Calculated properties

We ran HISS on C₃₈H₅₂N₂S₂ in P1̄ and found that its calculated Eg^dir is 2.763 eV.

When the Nb-Ir-Co-Cu compound NbIrCoCu in F4̄3m is calculated with MS-PBEl, the volume is 13.4 Å^3/atom.

We ran PBEsol on Mg₄SiGe₃N₈ in P4̄ and found that its hole effective mass mh* harmonically averaged over directions is 0.609 mₑ.

When Sc₂BiSbSe₆ in Cm (+3% shear strain between [001] and [010]) is calculated with HSE06+D3, the average nearest-neighbor distance is 2.694 Å, the shortest Sc–neighbor distance in the first coordination shell is 2.619 Å and the maximum distance from Sc to its first-shell neighbors is 2.866 Å.